DFT results

At the SCAN level, Ba4ScCrW2O12 [R-3m] shows a magnetic moment of 0.05 μB per atom. According to DFT (r2SCAN), AgLaBaO2 [Cmcm, #63] has a magnetic moment of 0.00 μB per atom. At the DFT (r2SCAN) level, PbAuCu2PdY [Cm, #8] shows a magnetic moment of 0.00 μB per atom. According to DFT (r2SCAN), Cd4TeS3 [P3m1] has a magnetic moment of 0.00 μB per atom. At the DFT (r2SCAN) level, Fe3MnCs2As4 [C222, #21] (remark: the magnetic order is undecided) shows a magnetic moment of 0.10 μB per atom. At the r2SCAN+rVV10 level, TeSe2O6 [Pa-3, #205] shows a magnetic moment of 0.00 μB per atom. At the hybrid DFT (HSE06) level, pyrochlore Lu2Ge2O7 shows a magnetic moment of 0.00 μB per atom. At the DFT (r2SCAN) level, MgSc4O [C2/c, #15] (remark: the magnetic order is undecided) shows a magnetic moment of 0.30 μB per atom. According to DFT (r2SCAN), Mo3WTa2 [Amm2, #38] has a magnetic moment of 0.00 μB per atom. At the DFT (r2SCAN) level, Mg2AlC [R-3m] shows a magnetic moment of 0.00 μB per atom. According to r2SCAN+rVV10, NH4In4I5 [P-4, #81] has a magnetic moment of 0.00 μB per atom. At the DFT (r2SCAN) level, Ga [Pnnm, #58] shows a magnetic moment of 0.00 μB per atom. At the DFT (r2SCAN) level, Sn5SbAs4 [R-3m, #166] shows a magnetic moment of 0.00 μB per atom. According to DFT (r2SCAN), Al3CuNi [P-3m1, #164] has a magnetic moment of 0.00 μB per atom. According to DFT (r2SCAN), FeMnN2 [P-4m2, #115] has a magnetic moment of 0.25 μB per atom. According to HSE06+D3, MoS2 [P63/mmc, #194] has a magnetic moment of 0.00 μB per atom. According to DFT (r2SCAN), LuB3O6 [R3c, #161] has a magnetic moment of 0.00 μB per atom. At the hybrid DFT (HSE06) level, MgGe(BO3)2 [R-3] shows a magnetic moment of 0.00 μB per atom. According to r2SCANh, SnGa2ZnP4 [I-4, #82] has a magnetic moment of 0.00 μB per atom. According to rev-vdW-DF2, wurtzite-derived Mg2SbN3 has a magnetic moment of 0.00 μB per atom. According to HSE06+D3, Bi2CaNa4 [P21/m, #11] has a magnetic moment of 0.00 μB per atom. According to DFT (r2SCAN), Mg2Si5N8 [Cc, #9] has a magnetic moment of 0.00 μB per atom. At the DFT (r2SCAN) level, DyMg2Rh3 [P4/mmm] (remark: 4f moments left out) shows a magnetic moment of 0.00 μB per atom. According to hybrid DFT (HSE06), Bi2AlSr2LiH2 [P-4m2, #115] has a magnetic moment of 0.00 μB per atom.